Calculated properties

Calculations on SnF2 (space group P41212) with HSE03 yield a theoretical bandgap energy of 4.03 eV.
Measurements on bulk YGe (Cmcm) find a band gap of 0 eV (metallic, no gap). Calculations on CrB-type YGe(010) surface (space group No. 63) (21.5 Å thick film) with GGA-PBE yield a theoretical bandgap energy of 0.00 eV.